First-principles data

An ordered monolayer of the carboxylic acid C5H10O2 (R-COOH → RCOO* + ½ H2, R = butyl) on clean Ru(0001) (4.54 molecules per nm², 2 per cell) was studied in optB88-vdW on rev-vdW-DF2 geometries (remark: this kind of calculation missed its lab check; such changes were mostly too negative; noisy by about 0.05 eV), where its change in work function on coating equals -1.53 eV.